Computed values

BaLaMgSbO6 (F-43m)
functional: r2SCAN
shortest Sb–O bond length: 1.97 angstrom
shortest Mg–O bond length: 2.05 angstrom
shortest Ba–O bond length: 2.84 angstrom
shortest La–O bond length: 2.84 angstrom

Ce6AmO12 (R-3)
functional: r²SCAN+U
shortest Am–O bond length: 2.29 angstrom
shortest Ce–O bond length: 2.30 angstrom

Pd4Ga3 (R-3)
functional: r2SCAN
shortest Pd–Ga bond length: 2.55 angstrom
Pd–Pd nearest-neighbor distance: 2.68 angstrom

Nb6Fe7 μ phase
functional: r2SCAN
Fe–Fe nearest-neighbor distance: 2.45 angstrom
Nb–Nb nearest-neighbor distance: 2.54 angstrom
shortest Nb–Fe bond length: 2.74 angstrom

La2PdCuAs2O2 (P-4m2)
functional: r2SCAN
shortest La–O bond length: 2.40 angstrom
shortest Cu–As bond length: 2.46 angstrom
shortest Pd–As bond length: 2.46 angstrom

BaSr4Zn (P4/mmm)
functional: r2SCAN
shortest Sr–Zn bond length: 3.43 angstrom
Sr–Sr nearest-neighbor distance: 3.68 angstrom
Ba–Ba nearest-neighbor distance: 4.09 angstrom

Ti3NSe (Cmcm)
functional: r2SCAN
shortest Ti–N bond length: 2.02 angstrom
shortest Ti–Se bond length: 2.57 angstrom

Sr6As2PN (P21/c)
functional: r²SCAN+rVV10
shortest Sr–N bond length: 2.62 angstrom
shortest Sr–P bond length: 2.93 angstrom
shortest Sr–As bond length: 3.12 angstrom